DFT results

According to GGA-PBEsol, Co1 Fe1 Ni1 Pd1 in Pmmm, #47 has a distance from iron to the furthest atom in its first coordination sphere of 2.572 Å.